Computed values

crystal  space group  case  method  remark  substitution energy [eV]
As1 Fe1 H1 Li1 O5  #2  P substitutional on O (site 4 of 5), on 1 of 20 sublattice sites  DFT-PBEsol  not the ground state; doubtful: the cell isn't fully relaxed  3.84
intermetallic ZrAu$_{2}$Ga  #225  Cd substitutional on Au, on 1 of 16 sublattice sites  TM  doubtful: it includes the strain energy of another functional's geometry  0.92
kawazulite (Bi$_{2}$Te$_{2}$Se)  -  Br substitutional on Te, on 1 of 14 sublattice sites  SCAN+rVV10  doubtful: it includes the strain energy of another functional's geometry  -0.35
ordered Mg$_{0.5}$Hg$_{0.5}$Se  #1  Li substitutional on Hg (site 1 of 2), on 1 of 8 sublattice sites  BLYP  doubtful: it includes the strain energy of another functional's geometry  -0.90
Mg1 Se1 Te5 Zn5  #156  Sb substitutional on Mg, on 1 of 4 sublattice sites  DFT (r2SCAN)  -  4.33
TaMo3S4Se4  P1  Te substituting for Se (site 3 of 4), 1 in 8  PET-OMat-S (machine-learned potential)  doubtful: it includes the strain energy of another functional's geometry  0.56
ordered Mg$_{0.25}$Hg$_{0.75}$Se  #215  Bi substitutional on Se, on 1 of 16 sublattice sites  PET-MAD-S 1.6 (machine-learned potential)  -  1.85
ordered Si$_{0.5}$Ge$_{0.5}$  #58  P substitutional on Ge, on 1 of 16 sublattice sites  DFT-PBEsol  -  0.37
zirconium tantalum antimonide Zr$_{5}$TaSb$_{2}$  #15  Pb substitutional on Sb, on 1 of 8 sublattice sites  hybrid DFT (HSE06)  -  1.34
austenite (Fe)  -  Zn substitutional, on 1 of 27 sublattice sites  optB88-vdW  doubtful: it includes the strain energy of another functional's geometry  -0.39
HgO  P3221  Ge substituting for Hg, 1 in 12  rVV10  -  -2.18
Sc8CAs3S3  R-3m  Ge substituting for As, 1 in 6  DFT (r2SCAN)  -  1.48
chalcopyrite AgAlS2  I-42d  Hg substituting for Ag, 1 in 8  hybrid DFT (HSE06)  doubtful: it includes the strain energy of another functional's geometry  1.68
stannite Cu$_{2}$HgSiTe$_{4}$  -  Au substitutional on Cu, on 1 of 8 sublattice sites  GAM  -  0.01
gallium aluminum phosphide GaAl$_{5}$P$_{6}$  #115  Ge substitutional on Al (site 3 of 3), on 1 of 20 sublattice sites  PET-OMat-S (machine-learned potential)  -  1.39
full-Heusler LiIrGa$_{2}$  -  Si substitutional on Ga, on 1 of 16 sublattice sites  vdW-DF-C09  doubtful: it includes the strain energy of another functional's geometry  -0.10
intermetallic La$_{3}$TiBi$_{5}$  #193  Sc substitutional on La, on 1 of 12 sublattice sites  DFT-PBEsol  -  1.26
iron chloride FeCl$_{3}$  #1  Mn substitutional on Fe (site 1 of 2), on 1 of 8 sublattice sites  SevenNet-l3i5+D3(BJ) (machine-learned potential)  -  -0.42
RhSn2  I4/mcm  Nb substituting for Rh, 1 in 8  MS1  doubtful: it includes the strain energy of another functional's geometry  1.30
aluminum tin oxide AlSnO$_{3}$  #162  Zn substitutional on Al, on 1 of 6 sublattice sites  hybrid DFT (HSE06)  doubtful: it includes the strain energy of another functional's geometry  7.29
Hf2Ge  I4/mcm  Zr substituting for Hf, 1 in 16  MS2  doubtful: it includes the strain energy of another functional's geometry  -0.15
CdI2-type SiS$_{2}$  -  Ru substitutional on Si, on 1 of 9 sublattice sites  DFT (r2SCAN)  doubtful: it includes the strain energy of another functional's geometry  0.94
intermetallic Nb$_{14}$VPt  #123  Mo substitutional on Nb (site 1 of 5), on 1 of 28 sublattice sites  DFT-PBEsol  -  -0.21
M-fergusonite LuNbO$_{4}$  -  Sb substitutional on Nb, on 1 of 4 sublattice sites  DFT (r2SCAN)  doubtful: it includes the strain energy of another functional's geometry  5.18
Ba2 Bi3 Pd4 Sb1  #21  Si substitutional on Bi (4-fold site), on 1 of 9 sublattice sites  r2SCAN+SOC  doubtful: it includes the strain energy of another functional's geometry  -0.22
Zr2AuAg  I4/mmm  In substituting for Au, 1 in 8  DFT-PBEsol  -  0.37
2H-NbSe2  P63/mmc  Ru substituting for Nb, 1 in 8  r2SCAN-L  doubtful: it includes the strain energy of another functional's geometry  0.88
scandium telluride Sc$_{5}$Te$_{8}$  #12  P substitutional on Te (site 2 of 3), on 1 of 16 sublattice sites  PET-OMAD-S (machine-learned potential)  -  1.65
intermetallic TaW$_{7}$  #115  Zr substitutional on Ta, on 1 of 4 sublattice sites  DFT-PBEsol  -  0.65
D0a NbPt$_{3}$  -  Pd substitutional on Pt (site 2 of 2), on 1 of 24 sublattice sites  r2SCAN+SOC  doubtful: it includes the strain energy of another functional's geometry  0.24
As3 B7 P2 Sb2  #160  N substitutional on P (site 1 of 2), on 1 of 6 sublattice sites  PET-OMAD-S (machine-learned potential)  -  1.93
rhodium zinc antimonide Rh$_{4}$Zn$_{3}$Sb  #139  Si substitutional on Sb, on 1 of 4 sublattice sites  DFT (r2SCAN)  -  -1.09